## corundum-type O3V2
r2SCAN+U results
heat of formation: -2.51 eV atom⁻¹
experiment: formation enthalpy = -296 kcal/mol (298 K)

## HgI2 (Pa-3)
vdW-DF3-opt2 results
heat of formation: -0.17 eV atom⁻¹
experiment: HgI2 (red, P42/nmc): formation enthalpy = -105 kJ/mol (298.15 K)

## HgK2S4Sn (I-42m)
HSEsol results
heat of formation: -0.83 eV atom⁻¹

## AsMn3Se2 (R3m)
r²SCAN results
heat of formation: -0.70 eV atom⁻¹

## F6LaRb3 (P-31c)
r²SCAN results
heat of formation: -3.48 eV atom⁻¹

## HNSr (Pnma)
r²SCAN results
heat of formation: -0.79 eV atom⁻¹

## RbGeCl3 (R3c)
rev-vdW-DF2 results
heat of formation: -1.47 eV atom⁻¹

## NbO6Re (R3)
r2SCAN+U results
heat of formation: -2.29 eV atom⁻¹